Calculated properties

Calculations on Li4Cu2Mn2O7 (space group C2/m) with PBE+U yield a net spin moment of 0.5 μ_B/atom.
Calculations on AlNiF5 (space group C2/m) (+0.8% biaxial strain in the (001) plane) with DFT (PBEsol) yield a net spin moment of 0.0 μ_B/atom.
With TPSS, we obtain for MnZnTe2 (space group Pmmm) a net spin moment of 0.0 μ_B/atom.
With PBE+U, we obtain for Cr2Co2MnO8 (space group C2/m) a net spin moment of 0.1 μ_B/atom.